crystal, space group, case, method, formation energy of a vacancy of the most electronegative species [eV], change in net spin moment caused by a single vacancy [Bohr magnetons]
Mg2CdZnSe4, I-42m, neutral Se vacancy, DFT-r2SCAN, 3.70, 0.00